Within DFT-PBE, orthorhombic Lu3 Ni1 in Pnma is found to have a magnetization M of 0.00 Bohr magnetons per atom.
Within r2SCAN+rVV10, LuCuCl4 in I41/a is found to have a magnetization M of 0.00 Bohr magnetons per atom.
triclinic Cl1 F3 in P1 was studied in r2SCAN+rVV10, where its ΔE$_f$ equals -0.69 eV per atom.
Na3Mn5O10 in C2/m was studied in r2SCAN+U, where its ΔE$_f$ equals -1.97 eV per atom.